Computed values

## amorphous SiO2 with 4.1 OH per nm², reaction O-Si(OEt)3* + H2O → O-Si(OH)(OEt)2* + EtOH (co-reactant's ligand exchange; following O-H* + Si(OEt)4 → O-Si(OEt)3* + EtOH; the grafted Si is bonded to one O of the surface), 1.45 nm² cell
HSE06-D3(BJ)//r2SCAN+rVV10 results
remark: r2SCAN+rVV10 missed its lab check on barriers; a higher saddle may lie on the way; a lower path may exist; one patch of a glass that a learned potential made
Ea (relative to the adsorbed state): 1.16 eV
apparent barrier referenced to separated reactants: 0.69 eV
Ea,rev (from adsorbed products): 0.72 eV

## Si(100)-2×1:Cl, with a single Cl on every dimer atom, reaction MoO2Cl2 → MoOCl* + O* + Cl* (in which further bonds part too, opening one of the surface's Si-Si bonds, with one of its O inserted into a bond of the surface), 1.18 nm² periodic slab model
optB88-vdW//r2SCAN+rVV10 results
remark: r2SCAN+rVV10 missed its lab check on barriers; a lower path may exist; a structure isn't fully relaxed; its electronic state is in doubt; other bonds change too; the saddle may be that of another motion
activation energy Ea referenced to the adsorbed state: 1.63 eV
transition-state energy referenced to the reactants at infinite separation: 1.24 eV
largest on-path barrier, referenced to a local minimum along the path: 1.69 eV

## β-Si3N4(0001) with 6.0 × 10¹⁴ NH2/cm² and 6.0 × 10¹⁴ NH/cm², etch step (*N)2(*NH)SiF + HF(g) → (*N)2SiF2···*NH2 (HF adding across the Si-N back bond (to *NH); biaxially strained by -2%), lateral cell size: 1.44 nm²
HSE06-D3(BJ)//r2SCAN+rVV10 with a ωB97M-V cluster correction results
remark: r2SCAN+rVV10 missed its lab check on barriers; a lower path may exist
forward barrier from the adsorbed state: 1.29 eV
ΔE‡ measured from the separated reactants: 0.84 eV
activation energy of the reverse reaction: 0.58 eV

## (2×1) Si0.5Ge0.5(100) with one chlorine atom chemisorbed on each atom of the surface dimers, etch step (*Ge)2(*GeCl)SiCl + HCl(g) → (*Ge)(*GeCl)SiCl2 + *GeH (HCl breaking the Si-Ge back bond), attack on the 2.38 Å bond of the Si with pre-reaction bonds to Cl (2.04 Å) and Ge (2.38, 2.39, 2.46 Å), in a cell of 1.22 nm²
r2SCAN+rVV10 results
remark: this method missed its lab check on barriers; one random arrangement of the alloy
forward barrier from the adsorbed state: 1.67 eV
ΔE‡ measured from the separated reactants: 1.50 eV
activation energy of the reverse reaction: 1.24 eV
overall energy barrier (largest rise from any state to a later one): 1.67 eV

## a-HfO2 with a surface OH coverage of 6.7 per nm², reaction O-H* + Hf(MeCp)2Me2 → O-Hf(MeCp)Me2* + MeCpH (Hf(MeCp)2Me2 = dimethylbis(methylcyclopentadienyl)hafnium) at a full inhibitor layer of aniline (bound by aniline + OH* → C6H6N* + H2O; 4.2 per nm²), 1.19 nm² periodic slab model
rev-vdW-DF2//r2SCAN+rVV10 results
remark: not checked against measurements; crowded by its periodic images; from a constrained structure, not a true saddle; one patch of a glass that a learned potential made
activation energy Ea referenced to the adsorbed state: 6.62 eV